Q: What does GW (G0W0@r2SCAN) give for AgHgSI (#51) (+2.4% biaxial strain in the (001) plane)?
A: The theoretical min. direct gap is 2.503 eV.

Task: estimate the HSE result for K₂HgSiTe₄ (#121).
Answer: theoretical min. direct gap 1.695 eV

Task: estimate the GW (G0W0@PBE) result for C8H26Al2N4 (P-1) (at 1.5 GPa).
Answer: theoretical min. direct gap 6.193 eV

Q: What does HSE give for Cd₂Ti₂SnO₈ (#12)?
A: The theoretical min. direct gap is 4.512 eV.

Task: estimate the DD-r2SCANH result for SbAlI6 (C2/m).
Answer: theoretical min. direct gap 3.629 eV

Task: estimate the vdW-DF-C09 result for Rb4K8SbAsBi2 (Imm2) (at 2 GPa) (remark: doubtful: the gap is so narrow that the bands may be crossed or inverted).
Answer: theoretical min. direct gap 0.136 eV

Task: estimate the GW (G0W0@HSE06) result for TlNbF8 (Amm2) (on the lattice of ScNbF8).
Answer: theoretical min. direct gap 6.395 eV

Q: What does HSE06+D3 give for C₅FeO₅ (#15) (+2.4% biaxial strain in the (100) plane)?
A: The theoretical min. direct gap is 4.963 eV.

Task: estimate the GW (G0W0@r2SCAN) result for C₆H₂₂N₂O₆P₂ (#14).
Answer: theoretical min. direct gap 9.399 eV

Q: What does TPSSh give for C6I6 (P21/c) (-1.5% biaxial strain in the (001) plane)?
A: The theoretical min. direct gap is 1.973 eV.

Q: What does LDA give for SnS2 (R-3m)?
A: The theoretical min. direct gap is 1.493 eV.
In experiments on SnS2 (CdI2 type (C6), P-3m1), the smallest direct gap is 2.88 eV (direct transition, optical absorption).

Q: What does r2SCAN+rVV10 give for Al7P5As2 (R3m)?
A: The theoretical min. direct gap is 2.522 eV.

Q: What does HSE12 give for BeCd₂Te₂Se (#8) (on the lattice of BeZn2Te2Se)?
A: The theoretical min. direct gap is 2.012 eV.

Task: estimate the r2SCAN50 result for CrF₆ (#148) (at 6 GPa).
Answer: theoretical min. direct gap 5.913 eV

Q: What does GGA-PBEsol give for Cs₂PdS₂ (#36) (-1.2% biaxial strain in the (100) plane)?
A: The theoretical min. direct gap is 1.329 eV.

Q: What does HSE give for Ag₂Te₃ (#43) (+3.6% shear strain between [001] and [100])?
A: The theoretical min. direct gap is 0.929 eV.

Q: What does HSE give for Pb4S3Te (Amm2)?
A: The theoretical min. direct gap is 0.912 eV.

Task: estimate the MVS result for ordered HgTe₀.₅S₀.₅ (#1) (+3.6% uniaxial strain along [100]).
Answer: theoretical min. direct gap 1.670 eV

Task: estimate the AM05 result for Mg₃Cd₂ZnSe₆ (#156).
Answer: theoretical min. direct gap 1.162 eV

Task: estimate the HISS result for Ga₂CS (#115).
Answer: theoretical min. direct gap 3.096 eV and reciprocal of the direction-averaged inverse hole effective mass 0.344 m_e

Q: What does HSE12s give for PdSiS₂Se (#12)?
A: The theoretical min. direct gap is 2.513 eV.

Q: What does HSE06+D3 give for CO₂ (#167) (at 4 GPa)?
A: The theoretical min. direct gap is 8.821 eV.

Q: What does PBE0 give for Be3HgSe4 (P-43m)?
A: The theoretical min. direct gap is 3.303 eV, the Hill shear modulus is 36.54 GPa, the VRH Young's modulus is 93.83 GPa, the C11 is 109.3 GPa, the C12 is 53.91 GPa and the C44 is 44.00 GPa.

Task: estimate the HSEsol result for C₈H₆N₂O₂Te₄ (#2) (+2% biaxial strain in the (010) plane) (remark: doubtful: the k-mesh, or the interpolation on it, may be too coarse).
Answer: theoretical min. direct gap 0.320 eV

Task: estimate the HSE result for TiSn2SSe5 (P3m1) (on the lattice of HfSn2SSe5).
Answer: theoretical min. direct gap 1.228 eV

Task: estimate the r²SCAN result for Ag₃SO₄F (#215).
Answer: theoretical min. direct gap 2.200 eV

Task: estimate the B1WC result for Ga₇AlTe₃Se₅ (#156).
Answer: theoretical min. direct gap 1.406 eV

Task: estimate the PBE0 result for C₄H₆N₆Se₃ (#15).
Answer: theoretical min. direct gap 2.768 eV

Task: estimate the evGW0@r2SCAN result for Cs₂SnCl₄I₂ (#139).
Answer: theoretical min. direct gap 3.885 eV and median optical transition energy 10.78 eV

Task: estimate the HSE result for CaGa₂SSe₃ (#1).
Answer: theoretical min. direct gap 3.515 eV and reciprocal of the direction-averaged inverse hole effective mass 0.990 m_e

Q: What does HSE give for Ga2Al2NP3 (Cm) (+2% biaxial strain in the (100) plane, other dimensions held)?
A: The theoretical min. direct gap is 1.177 eV, the reciprocal of the direction-averaged inverse hole effective mass is 0.278 m_e, the total energy per atom referenced to zero strain is 11.05 meV per atom and the average in-plane stress (σ_xx + σ_yy)/2 (tensile > 0) is 4.837 GPa.

Task: estimate the B1WC result for C₆H₈Al₂O₄ (#2) (-1% uniaxial strain along [001]).
Answer: theoretical min. direct gap 4.517 eV